Computed values

Within r2SCAN+rVV10, simple cubic Bi in Pm-3m is found to have a shear modulus of 20.4 GPa, a Young's modulus of 54.3 GPa, a Poisson ratio of 0.33, a density of 10.3 g/cm³, a hydrostatic bulk modulus of 54.0 GPa and a universal anisotropy index of 7.2. Experiment gives Bi (A7, R-3m) a density of 9.8 g/cm³ (293 K). Experiment gives Bi (R-3m) a shear modulus of 12 GPa (cast) and a bulk modulus of 31.6 GPa. Experiment gives Bi (rhombohedral, R-3m) a Young's modulus of 32 GPa. Experiment gives Bi (α-As type, R-3m) a Poisson's ratio of 0.33.

Y₃Rh₂IrZn₃ in P6̄2m, hexagonal was studied in r²SCAN, where its shear modulus equals 38.0 GPa, its Young's modulus equals 102 GPa, its Poisson ratio equals 0.35, its density equals 8.44 g/cm³, its hydrostatic bulk modulus equals 111 GPa and its universal anisotropy index equals 0.27.

Within r²SCAN, Sc₅ZrP₆ in C2/m, monoclinic is found to have a shear modulus of 75.9 GPa, a Young's modulus of 185 GPa, a Poisson ratio of 0.22, a density of 3.71 g/cm³, a hydrostatic bulk modulus of 109 GPa and a universal anisotropy index of 0.32.

Within r²SCAN, Sr2BiCuO6 in C2/m is found to have a shear modulus of 29.4 GPa, a Young's modulus of 80.7 GPa, a Poisson ratio of 0.37, a density of 6.37 g/cm³, a hydrostatic bulk modulus of 92.8 GPa and a universal anisotropy index of 12.

Within r²SCAN, Ti4InGe7 in I-4m2 is found to have a shear modulus of 76.4 GPa, a Young's modulus of 187 GPa, a Poisson ratio of 0.23, a density of 6.80 g/cm³, a hydrostatic bulk modulus of 113 GPa and a universal anisotropy index of 0.18.

Within r²SCAN, La₂NiPd₃Al₂ in P3m1, trigonal is found to have a shear modulus of 32.3 GPa, a Young's modulus of 86.4 GPa, a Poisson ratio of 0.34, a density of 7.26 g/cm³, a hydrostatic bulk modulus of 86.4 GPa and a universal anisotropy index of 0.34.

RbSrIrH₆ in F4̄3m, cubic was studied in r²SCAN, where its shear modulus equals 16.4 GPa, its Young's modulus equals 42.7 GPa, its Poisson ratio equals 0.30, its density equals 4.96 g/cm³, its hydrostatic bulk modulus equals 35.5 GPa and its universal anisotropy index equals 0.12.

Within r²SCAN, MgInGaO₄ in R3m, rhombohedral is found to have a shear modulus of 66.9 GPa, a Young's modulus of 177 GPa, a Poisson ratio of 0.32, a density of 5.58 g/cm³, a hydrostatic bulk modulus of 169 GPa and a universal anisotropy index of 0.18.